Simulation summary

CSbV2 (space group P6_3/mmc, hexagonal), +4.5% biaxial strain parallel to (0001) by r2SCAN -> a-axis length 3.320 angstrom, c 11.94 angstrom, density 6.865 g/cc, avg. NN distance r_NN 2.297 angstrom, min. V–1NN distance 2.121 angstrom, d_max from V to its first coordination shell 2.121 angstrom
delafossite copper(I) gallium oxide (space group R-3m, rhombohedral) by HSE06 -> a-axis length 2.984 angstrom, c 17.18 angstrom, density 6.216 g/cc, avg. NN distance r_NN 1.893 angstrom, min. Cu–1NN distance 1.859 angstrom, d_max from Cu to its first coordination shell 1.859 angstrom; vs experiment: a = 2.98 Å (delafossite), density = 6.034 g/cm³ (X-ray)